Simulation summary

orthorhombic Pd4Ga [Cmmm] by HSE06 → DOS within ~0.2 eV of EF 0.335 states/eV per atom, GH 43.50 GPa, Young's modulus E in the Hill approximation 118.7 GPa, νH 0.364, longitudinal wave velocity of the polycrystalline aggregate 4.438 km s⁻¹, polycrystalline transverse sound velocity 2.049 km s⁻¹
trigonal In3NAs2 [P3m1] by MS0 → DOS within ~0.2 eV of EF 0.113 states/eV per atom
eta-Hf3N2, pressure: 4.5 GPa by LDA+SOC → DOS within ~0.2 eV of EF 0.344 states/eV per atom
MgLa2Hg3 [P4/mmm] by PBEsol → DOS within ~0.2 eV of EF 0.793 states/eV per atom, GH 21.82 GPa, Young's modulus E in the Hill approximation 57.73 GPa, single-crystal elastic constant C11 61.52 GPa, single-crystal elastic constant C12 41.53 GPa, single-crystal elastic constant C13 53.35 GPa
cubic Ti2MoGa [Fm-3m] by r²SCAN → DOS within ~0.2 eV of EF 0.605 states/eV per atom, average Fermi velocity 3.602 10⁵ m/s, GH 62.05 GPa, Young's modulus E in the Hill approximation 165.0 GPa, single-crystal elastic constant C11 216.9 GPa, single-crystal elastic constant C12 134.1 GPa
hexagonal SrAuSn [P6_3/mmc], in the BaAuSn lattice by OFR2 → DOS within ~0.2 eV of EF 0.811 states/eV per atom
VIr [I41/amd] by r²SCAN+rVV10 → DOS within ~0.2 eV of EF 0.876 states/eV per atom, average Fermi velocity 3.285 10⁵ m/s
trigonal InSnSb [P3m1], -0.75% [0001] uniaxial strain by PBEsol → DOS within ~0.2 eV of EF 0.406 states/eV per atom
Na2SnAs2 [P-3m1] by EV93 → DOS within ~0.2 eV of EF 0.238 states/eV per atom
tetragonal IrAgCu2 [P4/mmm], pressure: 2.5 GPa by PBEsol → DOS within ~0.2 eV of EF 0.907 states/eV per atom, average Fermi velocity 3.485 10⁵ m/s
tetragonal TaSiAs [P4/nmm] by HSE06 → DOS within ~0.2 eV of EF 0.237 states/eV per atom
Mg3ZnIn2 [P4/mmm] by optB88-vdW → DOS within ~0.2 eV of EF 0.397 states/eV per atom